First-principles data

Compound; Space group; Case; measured; Method; Remark; Result
FeCo4Pt; Amm2; -; -; DFT-PBEsol; -; "D(E) averaged from about 0.4 eV below to about 0.4 eV above E_F 1.160 states/eV per atom; spin polarization near E_F -48.48 %; largest on-site spin moment 2.612 μ_B"
CaMgSbH; P-6m2; -; -; DFT (r2SCAN); -; formation energy -0.67 eV per atom
AgC4CuN6; Amm2; 2 + 2 superlattice; -; rev-vdW-DF2; doubtful: it relaxed to a cell whose proportions differ from the given one's by over 8%; effective mass of electrons 0.39 m_e
MoO8Sn2W; Imm2; 1 + 1 superlattice; -; DFT-PBEsol; doubtful; formation energy -1.78 eV per atom
MoO2; R3m; -; -; hybrid DFT (HSE06); -; calculated bandgap energy 1.12 eV
CoSe3V; P21/m; -; -; MACE-MPA-0 (machine-learned potential); -; B_0 55 GPa
scheelite-type CaMoO4; I41/a; -; formation enthalpy = -1541.4 kJ/mol, or -2.6626 eV/atom (single crystal, 298 K); MS-PBEl; doubtful: it includes the strain energy of another functional's geometry; formation energy -2.49 eV per atom
InZr3; Pm-3n; -; -; hybrid DFT (HSE06); -; D(E) averaged from about 0.4 eV below to about 0.4 eV above E_F 0.885 states/eV per atom
Al4Mg4SiZn; Pmmm; 1 + 1 superlattice; -; MS0; -; formation energy 0.06 eV per atom
BaCu2Si4Sr; Amm2; 1 + 1 superlattice; -; hybrid DFT (HSE06); -; D(E) averaged from about 0.4 eV below to about 0.4 eV above E_F 0.288 states/eV per atom
AuNi2Pd3; Cmmm; -; -; PET-OMat-S (machine-learned potential); -; formation energy 0.02 eV per atom
Co4Fe2SiZn; P4/mmm; 1 + 1 superlattice; -; r2SCAN-L; doubtful: it includes the strain energy of another functional's geometry; formation energy -0.24 eV per atom